crystal; system; theory; remark; result
am-InGaZnO₄; "Zn atom (bonded to 6 O; 3.81 Å from the defect) at an O vacancy (charge 0; the missing O was bonded to 2 Ga and 1 Zn; nearest metals Ga at 1.1 Å, Zn at 2.1 Å, Ga at 2.8 Å, Ga at 3.0 Å and Ga at 3.2 Å)"; LAK on r²SCAN geometries; "such values missed their lab check; a learned potential made the glass"; quadrupole coupling C_Q of ⁶⁷Zn 9.8 MHz
amorphous In-Zn oxide (In:Zn = 1:3); Zn atom (bonded to 4 O at 1.89 to 2.04 Å) (the higher in coupling of 2 such), defect-free, quenched sample 3; r²SCAN with semicore states; "such values missed their lab check; a learned potential made the glass"; quadrupole coupling C_Q of ⁶⁷Zn -18.5 MHz
a-In-Zn-O (cation ratio In:Zn = 2:1); "Zn atom (bonded to 4 O; 3.55 Å from the defect) at interstitial H (charge +1; as a hydroxyl; nearest metals In at 2.6 Å, In at 2.6 Å, Zn at 2.7 Å, Zn at 2.8 Å and Zn at 3.0 Å)"; LAK on r²SCAN geometries; "such values missed their lab check; a learned potential made the glass; includes a lasting rearrangement of the glass"; quadrupole coupling C_Q of ⁶⁷Zn -28.6 MHz
a-InGaZnO (In:Ga:Zn = 1:1:2); "Zn atom (bonded to 4 O; 3.21 Å from the defect) at interstitial H (charge -1; as H on metal; nearest metals Zn at 1.8 Å, In at 1.9 Å, Zn at 2.9 Å, Ga at 3.0 Å and Zn at 3.2 Å)"; HSE06 on r²SCAN geometries; "such values missed their lab check; a learned potential made the glass; usually not the lowest form at this charge"; quadrupole coupling C_Q of ⁶⁷Zn 29.7 MHz
a-In-Zn-O (cation ratio In:Zn = 1:5); "Zn atom (bonded to 4 O; 3.61 Å from the defect) at an O vacancy (charge +2; the missing O was bonded to 4 Zn; nearest metals Zn at 1.7 Å, Zn at 2.1 Å, Zn at 2.9 Å, Zn at 2.9 Å and Zn at 3.0 Å)"; r2SCAN meta-GGA; "such values missed their lab check; a learned potential made the glass; the sign means little, as η is near 1"; "quadrupole coupling C_Q of ⁶⁷Zn 24.1 MHz; field-gradient asymmetry η 0.91"